Simulation summary

C-type (bixbyite) Y₂O₃(111) without adsorbates, O atom (in C5H7O2; bonded to C, and to 2 Y of the surface) of reacted acetylacetone (enol) (split into C5H7O2 (on Y) and H (on O)), surface concentration Γ = 0.52 nm⁻² | r2SCAN on r2SCAN+rVV10 geometries (remark: other products may be lower) | Bader charge of O (ground state) -1.28 e | Bader charge of O (with the core hole, counting its charge) -0.76 e | adsorbate's gain of Bader electrons with the core hole (which overstates the charge transfer) 0.17
layered hexagonal (held flat) ZnO with Na on 8.33% of the cation sites and In on 8.33% of the cation sites, stress-free, one quasi-random Zn40Na4In4O48 cell | LDA (remark: not checked against measurements) | lattice constant a 3.431 Å | lattice constant c 4.436 Å
bare TiN(100), ordered monolayer of the phosphonic acid C11H23O3P (R-PO(OH)2 → RPO3H* + ½ H2, R = undec-10-enyl), 3.2 molecules per nm², 2 per cell | BEEF-vdW on rev-vdW-DF2 geometries (remark: not checked against measurements) | reaction energy per molecule (from the uncoated surface and the gas, negative if favourable) -3.25 eV | work function of the uncoated surface 3.14 eV
W (tungsten) (space group Im3̄m, #229), ordered alloy with Al substituting for 1 of 16 W atoms, charge-neutral W₁₅Al cell with Pm-3m symmetry, uniaxial tensile loading along [100], all other stress components relaxed to zero | r2SCAN (remark: not checked against measurements; earlier instabilities weren't tested) | ideal tensile strength (first peak of the true stress) 27.6 GPa | engineering tensile strain at the peak stress 15 % | change in the ideal tensile strength from the pure host's -14.6 %
abstraction B(CH₃)₃(g) + CF₃(g) → B(CH₂)(CH₃)₂(g) + CHF₃(g) | ωB97X-D3(BJ) | C-H distance (reacting bond in the first reactant) 1.11 Å | C-H Mayer bond order (reacting bond in the first reactant) 0.91 | Hirshfeld charge on the C at the reaction site in the first reactant -0.22 e
Ta2N (space group P-3m1), free-standing 0.7 nm thick (01-11) film, 9 atomic layers, both faces Ta-terminated and cut 0.18 Å above the next N layer, 300 K, current along [2-1-10], by projection on atomic spheres | r2SCAN | share of the ballistic conductance (layer 1 from the top, Ta) 17.6 % | share of the ballistic conductance (layer 2 from the top, N) 2.4 % | share of the ballistic conductance (layer 3 from the top, Ta) 11.7 % | share of the ballistic conductance (layer 4 from the top, Ta) 17.4 % | share of the ballistic conductance (layer 5 from the top, N) 2.0 %
CuCl(110), ligand transfer Cl* + BBr3 → Br* + BClBr2, which hands Br to a top Cu atom (originally bonded to 3 Cl), 1.60 nm^2 surface supercell | rev-vdW-DF2//r2SCAN+rVV10 (remark: r2SCAN+rVV10 missed its lab check on barriers; includes a rearrangement after desorption; the ligand ends on another atom; the whole slab distorted, so it may not be the real surface) | overall barrier (largest rise from any state to a later one, desorption included) 0.44 eV
interstitial H in amorphous SnO2, 156-atom sample no. 3 | HSE06 (relaxed in HSE06) (remark: a learned potential made the glass; not checked against measurements; the RPA puts such levels lower in energy) | transition level below conduction band (+1/-1, between each charge's most stable site, counting only the hydride at -1) -1.33 eV | transition level below conduction band (+1/-1, between each charge's most stable site) -0.87 eV
diamond-cubic germanium (space group Fd3̄m, #227), Bi substitutional next to a Bi substitutional, expt. lattice, Q = 0 | r2SCAN | Bader charge of Ge (mean over 3 atoms 2.9 Å from the defect's centre) -0.07 e | Bader charge of Ge (mean over 3 atoms 3.9 Å from the defect's centre) -0.05 e | Bader charge of Ge (mean over 3 atoms 4.4 Å from the defect's centre) 0.00 e | Bader charge of Ge (mean over 2 atoms 4.6 Å from the defect's centre) 0.00 e | Bader charge of Ge (mean over 2 atoms 4.8 Å from the defect's centre) 0.00 e | Bader charge of Ge (mean over 3 atoms 4.9 Å from the defect's centre) 0.00 e
aminated monoclinic HfO2(001), with 3.8 bridging NH2 and 3.8 bridging OH per nm², N atom (in C8H25N4Sn; bonded to H, 2 C and Sn; donating an H bond to O) of reacted Sn(NMe2)4 (turned into C8H25N4Sn (with H from the slab, on Hf and N)), coverage 0.95 per nm² | HSE06 ΔSCF on r2SCAN+rVV10 geometries (remark: its lab check passed, but had no case like this; the surface is metastable, as it has a lower form; other products may be lower) | core-level N 1s binding energy (from the vacuum level of the adsorbate-free surface, calibrated to one measured line) 404.45 eV
A-type lanthanum oxide, Ge incorporated on the La sublattice next to Ge incorporated on the La sublattice, charge +1, spin 1/2, about C1 symmetry, nucleus: O with 1 Ge at 1.80 Å and 3 La at 2.52 to 2.72 Å, 1.8 Å from the atom with the most spin, mean of 2 alike | HSE06 (remark: this charge is never the stable one) | net p spin on the atom (in its PAW sphere) 0.080 electrons
anatase-phase TiO₂ in which 1 Mg and 1 W replace Ti atoms in a cell of 16 formula units, lowest-energy configuration found, zero stress, space group Pmm2 | PBEsol (remark: not checked against measurements) | lowest zone-center optical phonon (48-atom cell, no LO-TO splitting) 58 cm-1 | highest zone-center optical phonon (48-atom cell, no LO-TO splitting) 871 cm-1
reaction Co(Me-amd)2* → Co(CH3NC(CH3)NCH2)(Me-amd)* + H* on Co/Si-terminated CoSi(100) precovered with 5.1 CH3 per nm², 1.56 nm² cell, Me-amd: N,N'-dimethylacetamidinate | harmonic transition-state theory on optB88-vdW//rev-vdW-DF2 (remark: the same calculation in rev-vdW-DF2 missed its lab check on clean surfaces' barriers; may be too fast, as any rise to the separated fragments isn't counted) | log10 of the forward rate constant in s⁻¹ (200 °C) 0.9 | log10 of the forward rate constant in s⁻¹ (300 °C) 3.0 | log10 of the forward rate constant in s⁻¹ (400 °C) 4.4 | log10 of the reaction probability per collision from the gas (300 °C, if the layer doesn't block it) 0.0
zircon (ZrSiO₄), Zn incorporated on the Si sublattice | r2SCAN (remark: this charge state isn't settled) | Bader charge of the Zn atom (defect charge 0) 1.52 e
WC (tungsten carbide) (space group P6̄m2, #187), Ga diffusion by exchange with a vacancy, occupying the C lattice site, associated with a missing C atom | PBEsol on r2SCAN geometries (remark: not checked against measurements) | solute-vacancy binding energy (positive if they attract) 0.40 eV
surface reaction HCOOH_ads → HCOO_ads + H_ads on Ir(211) with 1.8 × 10¹⁴ cm⁻² of preadsorbed CH₂CHCH₂, cell cross-section 1.09 nm^2 | optB88-vdW//rev-vdW-DF2 (remark: the same calculation in rev-vdW-DF2 missed its lab check on clean surfaces' barriers; the barrier may be too low, as DFT didn't follow the whole path) | activation barrier from the adsorbed reactant 0.25 eV | reverse activation barrier from the separately adsorbed products 1.41 eV | energy of the transition state less that on the clean surface, both relative to the gas 0.03 eV
reaction Co(acac)2* → Co(CH3C(O)CHC(CH2)O)(acac)* + H* on Si-terminated CoSi2(111) precovered with 5.4 Cl per nm², 1.49 nm² cell, acac: acetylacetonate | rev-vdW-DF2 (remark: this method missed its lab check on clean surfaces' barriers; it binds differently on the clean surface) | energy of the transition state less that on the clean surface, both relative to the gas -0.16 eV
a-Ga-Zn-O (cation ratio Ga:Zn = 5:1), Ga atom (bonded to 5 O at 1.89 to 2.01 Å), undefected host, quenched structure no. 8 | r2SCAN with semicore states (remark: such values missed their lab check; a learned potential made the glass; the sign means little, as η is near 1) | quadrupole coupling C_Q of ⁷¹Ga 12.9 MHz
amorphous In-Ga-Zn oxide (In:Ga:Zn = 10:1:1), In atom (with a share of the trapped electrons; neighbours O at 2.00, 2.17, 2.30 and 2.65 Å; nearest metal In at 2.88 Å; 4.3 Å from the defect) at interstitial H (charge -1; as a hydroxyl; nearest metals In at 2.7 Å, In at 2.8 Å, In at 2.8 Å, In at 3.0 Å and In at 3.0 Å) | HSE06 on r2SCAN geometries (remark: such values missed their lab check, which had only other elements; a learned potential made the glass; metals trap two of the electrons, and in HSE06 such forms are almost never as stable as charge +1; includes a lasting rearrangement of the glass; the sign means little, as η is near 1) | quadrupole coupling C_Q of ¹¹⁵In -348 MHz | field-gradient asymmetry η 0.91
rhombohedral perovskite lanthanum aluminate, Ar interstitial, lowest-energy structure on the migration pathway | PBEsol (remark: rough, as the host's stress is far from linear; a rival form or path lies close; not checked against measurements) | relaxation volume (charge 0) 27.5 Å³
F diffusion along the Σ5 (001) twist grain boundary in fcc Rh | r2SCAN (remark: this method missed its lab check) | migration barrier of the pair of substitutional F and a vacancy on Rh sites (along [310]) 1.16 eV | migration barrier of the pair of substitutional F and a vacancy on Rh sites (along [-130]) 1.14 eV | migration barrier of the interstitial F (along [310]) 0.89 eV | migration barrier of the interstitial F (along [-130]) 0.89 eV
non-crystalline Al₂O₃ carrying 7.2 OH per nm² of surface, N atom (in C16H41N4Ta; bonded to H, 2 C and Ta; donating an H bond to O) of reacted Ta(NtBu)(NEt2)3 (turned into C16H41N4Ta (with H2 from the slab, on O)), surface concentration Γ = 0.45 nm⁻² | PBEsol ΔSCF on r2SCAN+rVV10 geometries (remark: not checked against measurements; one small patch, and a learned potential made the glass; the surface is metastable, as it has a lower form; other products may be lower) | core-level N 1s binding-energy shift (relative to N bonded to 2 C and Ta in gaseous Ta(NtBu)(NEt2)3) 1.29 eV
bare (101) surface of anatase TiO₂, surface Ti atom (bonded to 5 O, and to Cl of the adsorbate; 0.8 Å below the adsorbate-free surface's top heavy atom; one of 3 alike) beside intact adsorbed HfCl4, surface concentration Γ = 0.86 nm⁻² | PBEsol ΔSCF on r2SCAN+rVV10 geometries (remark: its lab check passed, but had no case like this; less sure, as electrons probably drifted into a level that the hole pulls down; less sure for a transition metal in a compound) | core-level Ti 2p3/2 binding-energy shift (relative to the substrate's own line) -0.03 eV
MoOBr adsorbed on Mo/Si-terminated tetragonal MoSi2(110) | detailed balance with unit sticking on r2SCAN+rVV10//rev-vdW-DF2 (remark: the same calculation in rev-vdW-DF2 missed its lab check on binding energies) | log10 of the desorption rate constant in s⁻¹ (200 °C) -38.1 | log10 of the desorption rate constant in s⁻¹ (300 °C) -28.2 | log10 of the desorption rate constant in s⁻¹ (400 °C) -21.3
HfZrO₄ (HZO) (space group Pc, #7), W incorporated on the Hf sublattice next to Y incorporated on the Hf sublattice, polar orthorhombic phase, Hf and Zr in alternate (001) planes, charge 0, spin 1/2, about C1 symmetry, nucleus: W with 7 O at 1.89 to 2.25 Å, part of the defect and with the most spin | PBEsol on HSE06 geometries (remark: transition-metal guests' couplings missed their lab check; the orbital term is left out, and may be large; the isotropic part lacks core polarization) | axial ¹⁸³W hyperfine coupling b (A∥ = a + 2b) -30.7 MHz
amorphous SiO₂ with surface densities of 2.1 OSi(CH3)3 per nm² and 2.1 OH per nm², one impact of a neutral 25 eV Ar atom, along the surface normal, aiming point 0.1 Å from the uppermost Si atom, trajectory missing H 1.8 Å above the top by 1.55 Å and H 1.9 Å above the top by 1.67 Å, 0 K slab, depth d > 0 below the host's highest atom, d < 0 above it | r2SCAN molecular dynamics (remark: the total energy wasn't well conserved; one trajectory, not a mean; a learned potential made the glass) | gain in potential energy (at 49.1 fs) 11.30 eV | gain in potential energy (at 72.6 fs) 11.85 eV | gain in potential energy (at 94.1 fs) 11.31 eV | gain in potential energy (at 115.6 fs) 13.28 eV | gain in potential energy (at 156.4 fs) 14.56 eV | gain in potential energy (at 400.2 fs) 10.67 eV
the reaction HCHO* → HCO* + H* on Ru(0001) precovered with 1.3 dmpd per nm², 1.59 nm² cell, dmpd: 2,4-dimethylpentadienyl | harmonic transition-state theory on optB88-vdW//rev-vdW-DF2 (remark: the same calculation in rev-vdW-DF2 missed its lab check on clean surfaces' barriers; any barrier to entering the layer is left out) | log10 of the reaction probability per collision from the gas (300 °C, if the layer doesn't block it) 0.0
beta-Ga₂O₃ (C2/m) containing 3.2×10²¹ arsenic atoms per cubic centimeter in place of 8.33% of its gallium atoms, ordered neutral dopants, site CN = 6 (O neighbors), undoped-host lattice (r2SCAN), site sym. m, w/o SOC | LAK on r2SCAN geometries (remark: not checked against measurements) | band velocity relative to the undoped band's (corrected for the array's band folding, conduction band, at the level that one electron per dopant would reach) 0.94 | spectral weight kept by the unfolded band (conduction band, at the level that one electron per dopant would reach) 79 % | share of the band on As (conduction band, at the level that one electron per dopant would reach) 4.4 % | share of the band on the replaced atom before doping (conduction band, at the level that one electron per dopant would reach) 4.0 %
Ge vacancy with added H near the interface of pseudomorphic Si0.5Ge0.5 on Si(001), 3.5 Å from interface 1 on the Si₀.₅Ge₀.₅ side | r2SCAN (remark: one site in one model; the same calculation in HSE06 missed its lab check) | transition level above valence band of Si0.5Ge0.5 (0/-1) 0.14 eV | transition level above valence band of Si0.5Ge0.5 (-1/-2) 0.42 eV
an extra Rh atom in hydrogenated amorphous silicon carbonitride (SiCN:H) with 21% H, charge +1, mean over cells' lowest sites | r2SCAN (remark: this method missed its lab check; the glass is a bond-switching model; the guest binds to a flaw of the glass in some cells) | distance from Rh to its nearest atom 1.79 Å
a-In-Zn-O (cation ratio In:Zn = 5:1), O atom (bonded to 4 In; 3.62 Å from the defect) at interstitial H (charge -1; as a hydroxyl; nearest metals Zn at 2.6 Å, In at 2.6 Å, In at 2.7 Å, In at 2.8 Å and In at 2.8 Å) | r2SCAN (remark: such values missed their lab check; a learned potential made the glass; it may ionize in a larger cell; metals trap two of the electrons, and in HSE06 such forms are almost never as stable as charge +1; includes a lasting rearrangement of the glass) | quadrupole coupling C_Q of ¹⁷O 2.08 MHz | field-gradient asymmetry η 0.66
TaN (tantalum nitride) (space group P6̄m2, #187), Au diffusion by exchange with a vacancy, occupying the N lattice site, associated with a missing N atom | RPBE on r2SCAN geometries (remark: not checked against measurements; activation energies built on it missed their lab check) | migration barrier (within the (001) plane) 3.95 eV | upper bound on the migration barrier (in all three dimensions) 4.11 eV | top of the highest hop in which the guest moves (above the lowest guest-vacancy pair) 1.48 eV